Simulation summary

compound & space group & case & theory & remark & result \\
\hline
Ag atom inserted into amorphous Ga$_2$O$_3$ & - & Fermi level at the middle of the band gap & PBEsol on r²SCAN geometries & not checked against measurements; a learned potential made the glass & most stable charge state 1 e \\
Si & Fd-3m & interstitial Zr at the Frank partial of vacancy type, Burgers vector 1/3⟨111⟩, line along ⟨110⟩, fault plane (111), core structure: 5/7 ring, with every atom fourfold, one defect per 15.4 Å of line & HSE06 on r²SCAN geometries & not checked against measurements & most stable charge state (at the core, Fermi level at mid-gap) 0.00 e; most stable charge state (in the bulk, Fermi level at mid-gap) 1 e; transition level above the bulk valence band (+1/0, at the core) 0.35 eV; transition level above the bulk valence band (+3/+2, in the bulk) 0.01 eV; transition level above the bulk valence band (+2/+1, in the bulk) 0.16 eV; transition level above the bulk valence band (+1/0, in the bulk) 0.95 eV \\
an extra Co atom in amorphous GeO2 & - & Fermi level at mid-gap & PBEsol on r²SCAN geometries & not checked against measurements; a learned potential made the glass & most stable charge state 2 e \\
W atom inserted into amorphous Si$_4$O$_5$N$_2$ & - & Fermi level at the middle of the band gap & r2SCAN meta-GGA & not checked against measurements; a learned potential made the glass; no lower charge was tried & most stable charge state 0.00 e \\
AlN & P6$_3$mc, no. 186 & substitutional V on the Al site at a pure-edge threading dislocation (b = a), Burgers vector 1/3⟨11-20⟩, line along [0001], glide plane (1-100), core structure: 4 ring, one defect per 10.0 Å of line & HSE06 on r²SCAN geometries & not checked against measurements & most stable charge state (at the core, Fermi level at mid-gap) 0.00 e; most stable charge state (in the bulk, Fermi level at mid-gap) 0.00 e; transition level above the bulk valence band (+2/+1, at the core) 1.53 eV; transition level above the bulk valence band (+1/0, at the core) 1.88 eV; transition level above the bulk valence band (0/-1, at the core) 3.39 eV; transition level above the bulk valence band (+2/+1, in the bulk) 1.32 eV \\
single added Mg atom in borophosphosilicate glass of composition B:P:Si = 3:2:14 & - & Fermi level at the middle of the band gap & r2SCAN meta-GGA & not checked against measurements; the glass is a bond-switching model; no lower charge was tried & most stable charge state 0.00 e \\
Mo atom inserted into amorphous CaMgSi$_2$O$_6$ & - & Fermi level at the middle of the band gap & DD-PBE0 on r²SCAN geometries & not checked against measurements; a learned potential made the glass; a higher charge may be more stable & most stable charge state 3 e \\
an extra Ag atom in amorphous SiBCN with 8% H & - & Fermi level at mid-gap & HSE06 on r²SCAN geometries & not checked against measurements; the glass is a bond-switching model; no lower charge was tried; the guest binds to a flaw of the glass in some cells & most stable charge state 1 e \\